Relaxed structures from a DFT study of the aqueous cleavage of the Ti-O bond of Ti(OH)F2-OTi(OH)3 (a cluster model of TiO2) by OH⁻; 3 further explicit waters, hydrolysis

They can include metastable forms and fragments. Learned potentials proposed many of the starting structures.

The reactants' complex (2 F, 11 H, 9 O and 2 Ti atoms, charge -1, singlet), relaxed in B3LYP-D4 in a continuum of water:
24
pbc="F F F"
O -0.854 0.621 -2.516
Ti -1.44 1.223 -0.843
O -2.529 -0.004 -0.072
O -2.429 2.772 -1.04
O 0.007 1.492 0.111
Ti 1.231 0.859 1.45
O 2.512 0.657 -0.269
F 0.317 1.771 2.801
F 2.88 1.308 2.225
O 0.893 -0.761 1.755
O -1.726 -1.419 2.088
O 1.44 -0.829 -2.146
O 0.625 -2.624 -0.223
H -1.487 0.285 -3.171
H -2.278 -0.541 0.73
H -2.017 3.65 -1.063
H 3.4 0.316 -0.082
H 2.138 0.102 -1.028
H -2.054 -1.024 2.91
H -0.762 -1.186 2.056
H 1.125 -1.553 -1.551
H 0.618 -0.328 -2.371
H 0.716 -1.974 0.518
H -0.324 -2.811 -0.271

The products' complex (2 F, 11 H, 9 O and 2 Ti atoms, charge -1, singlet), relaxed in B3LYP-D4 in a continuum of water:
24
pbc="F F F"
O 1.392 1.746 2.081
Ti 1.337 1.571 0.278
O -0.39 1.738 -0.24
O 1.881 -0.15 -0.107
O 2.467 2.766 -0.514
Ti -1.188 -1.084 1.865
O -2.153 -2.115 2.73
F 0.462 -1.921 1.376
F -0.24 -0.094 3.193
O -2.112 0.522 1.33
O -1.819 -1.787 -0.079
O 1.496 -1.084 -2.654
O -1.084 -0.245 -2.096
H 0.826 1.122 2.599
H -1.119 1.356 0.35
H 1.44 -0.868 0.408
H -0.213 -0.579 -2.42
H 2.263 3.287 -1.308
H -0.843 0.551 -1.57
H -1.535 -1.23 -0.871
H 1.749 -0.728 -1.767
H 1.969 -0.529 -3.293
H -1.568 -2.701 -0.286
H -3.018 0.458 0.995

The products' complex (2 F, 11 H, 9 O and 2 Ti atoms, charge -1, singlet), relaxed in B3LYP-D4 in a continuum of water:
24
pbc="F F F"
O 1.65 0.218 0.765
Ti 1.392 0.156 -1.031
O -0.41 0.316 -1.653
O 1.43 -1.643 -1.325
O 1.175 2.392 -0.731
Ti -1.199 -1.809 1.272
O -2.33 -2.654 2.138
F -0.228 -3.109 0.253
F -1.717 0.024 1.471
O 0.37 -1.54 2.351
O -2.061 -1.431 -0.671
O -0.807 2.525 1.072
O 2.8 0.649 -2.119
H 1.258 -0.444 1.403
H -0.807 1.2 -1.632
H 0.879 -2.272 -0.806
H 0.428 2.542 -0.086
H 0.961 2.911 -1.522
H 3.218 1.521 -2.05
H -1.471 -0.743 -1.13
H -1.143 1.606 1.198
H -1.584 3.046 0.817
H -2.063 -2.207 -1.253
H 0.259 -1.252 3.269

The products' complex (2 F, 11 H, 9 O and 2 Ti atoms, charge -1, singlet), relaxed in B3LYP-D4 in a continuum of water:
24
pbc="F F F"
O 2.204 -0.235 0.334
Ti -0.634 -1.04 -2.134
O -0.578 -0.343 -3.848
O 0.2 1.873 3.378
O -1.545 -2.612 -2.594
Ti 1.473 0.595 1.601
O -0.075 -0.553 1.873
F 2.446 -0.015 3.088
F 2.348 2.279 1.6
O 0.066 1.756 0.396
O -1.041 -1.826 -0.131
O 1.137 -1.203 -1.849
O -1.49 0.455 -1.334
H -0.771 -2.75 -0.014
H -1.372 -0.203 -4.387
H -0.665 -1.317 0.672
H 0.667 2.714 3.506
H -1.767 1.15 -1.952
H 0.238 1.439 4.245
H 1.572 -0.845 -1.01
H -0.771 -0.215 2.456
H -1.611 -2.825 -3.538
H -0.518 1.254 -0.244
H 0.486 2.465 -0.116
